DFT results

Crystal & Symmetry & Theory & Speed of longitudinal sound [km/s] \\
\hline
LiTlPbO4 & Imma & derived from strained cells' stresses (r2SCAN) & 4.1 \\